First-principles data

SiH(CH3)3 + HF → SiF(CH3)3 + H2 (in water), undissociated molecules at 1 mol/L in pure water, no explicit solvent by ωB97M-V/SMD//B3LYP-D4 (remark: checked against only a few measurements; the continuum hydrates HF too weakly) → Gibbs free energy change for the reaction at 25 °C -122.8 kJ/mol, electronic reaction energy -117.8 kJ/mol